First-principles data

When HgCuCs2F6 in I4/mmm is calculated with r2SCAN, the calculated band gap is 1.67 eV.

We ran r2SCAN on Zn4Au5Cu in P4/mmm and found that its calculated band gap is 0.00 eV.

When C18H20O2 in P-1 is calculated with r2SCAN+rVV10, the calculated band gap is 3.76 eV.

We ran HSE06 on PtSr3O6 in R-3 and found that its calculated band gap is 0.52 eV.

We ran HSE06 on Zn2CoPoO6 in C2/c and found that its calculated band gap is 0.63 eV.

When Y3BC3 in Cmcm is calculated with HSE06, the calculated band gap is 0.00 eV.

When K2BaC2O6 in R-3m is calculated with r2SCAN, the calculated band gap is 3.83 eV.

We ran r2SCAN+rVV10 on AcLiRbCl5 in C2/c and found that its calculated band gap is 5.78 eV.

We ran GW (G0W0@r2SCAN) on ilmenite-type ZnSiO3 in R-3 and found that its calculated band gap is 6.90 eV.

We ran HSE06 on Sn2BaSb2 in I4/mmm and found that its calculated band gap is 0.00 eV.

When InSb2Se in R3m is calculated with r2SCAN+rVV10, the calculated band gap is 0.00 eV.

When C14H14O3 in P-1 is calculated with r2SCAN+rVV10, the calculated band gap is 2.73 eV.

We ran HSE06 on RhNaRb2H6 in P-3m1 and found that its calculated band gap is 4.48 eV.

We ran HSE06 on C8H14S4 in P-1 and found that its calculated band gap is 4.77 eV.

We ran HSE06 on Ti2Cu2Eu2Ba2O11 in P4/mmm and found that its calculated band gap is 0.11 eV.

When Pt9MnGe2 in P4/mmm is calculated with r2SCAN, the calculated band gap is 0.00 eV.

We ran HSE06 on GaBa3O in Pnma and found that its calculated band gap is 0.00 eV.

When Cr5Te4Se4 in C2/m is calculated with r2SCAN, the calculated band gap is 0.00 eV.

We ran r2SCAN+rVV10 on Sr2Sb2O2Te3 in C2/m and found that its calculated band gap is 0.37 eV.

When ZrTlS2Cl in P21/m is calculated with HSE06, the calculated band gap is 1.87 eV.

We ran HSE06 on Cu2SrSi in Pmmn and found that its calculated band gap is 0.00 eV.

When TaRu2Ba3O9 in P63/mmc is calculated with HSE06, the calculated band gap is 1.07 eV.

We ran r2SCAN+rVV10 on VNi2Te3 in P21/m and found that its calculated band gap is 0.00 eV.

We ran r2SCAN+rVV10 on K5CoO2Se in P4/mmm and found that its calculated band gap is 0.78 eV.

When BiGdO2Br2 in P4mm is calculated with r2SCAN+rVV10, the calculated band gap is 2.80 eV.

In experiments on ZnSnSb2 (I-42d), the band gap is 0.4 eV (chalcopyrite). We ran GW (G0W0@HSE06) on chalcopyrite zinc tin antimonide and found that its calculated band gap is 0.63 eV.

We ran HSE06 on CrO5P in P-1 and found that its calculated band gap is 1.80 eV.

We ran HSE06 on Ag4CuF7 in C2/m and found that its calculated band gap is 0.00 eV.

We ran r2SCAN+U+rVV10 on MnTl2TeO6 in P-31c and found that its calculated band gap is 1.08 eV.

We ran r2SCAN on GdNiGe in Pnma and found that its calculated band gap is 0.00 eV.

We ran HSE06 on GaInZnSe2S2 in C2 and found that its calculated band gap is 2.51 eV.

When RuCdCl6 in C2/m is calculated with HSE06, the calculated band gap is 2.05 eV.